compound; space group; functional; result
Cu2LiRbCl4; I222; r²SCAN+rVV10; "electron effective mass along [100] 0.54 mₑ; electron m* (∥ b) 0.59 mₑ; electron effective mass along the c axis 0.88 mₑ"
Nd2SiO4Se; Pbcm; DFT-r2SCAN; "electron effective mass along [100] 0.89 mₑ; electron effective mass along the c axis 1.4 mₑ; electron m* (∥ b) 2.6 mₑ"
K3PmTb2Se6; C2/m; r²SCAN+rVV10; "electron m* (∥ b) 0.46 mₑ; electron effective mass along [100] 0.46 mₑ; electron effective mass perpendicular to the ab plane 0.72 mₑ"
SnHfS4; P2/m; r²SCAN+rVV10; "electron effective mass m* parallel to the reciprocal axis a* 0.22 mₑ; electron m* (∥ b) 0.45 mₑ; electron effective mass along the c axis 1.5 mₑ"
SnCa2S4; Cmmm; r²SCAN+rVV10; "electron effective mass along the c axis 0.25 mₑ; electron m* (∥ b) 0.38 mₑ; electron effective mass along [100] 0.43 mₑ"
C26H36N2O4; P-1; r²SCAN+rVV10; "electron effective mass along an axis tilted 15 degrees from [01−1] 10 mₑ; electron effective mass m_e* at 8° from a 45 mₑ; electron effective mass along an axis tilted 26 degrees from [011] 48 mₑ"
KPO3NH3; P2_1/c; DFT-r2SCAN; "electron m* (∥ b) 0.52 mₑ; electron effective mass along the c axis 0.59 mₑ; electron effective mass m* parallel to the reciprocal axis a* 0.60 mₑ"
CaPtO3; Pnma; DFT-r2SCAN; "electron effective mass along the c axis 1.7 mₑ; electron effective mass along [100] 1.9 mₑ; electron m* (∥ b) 15 mₑ"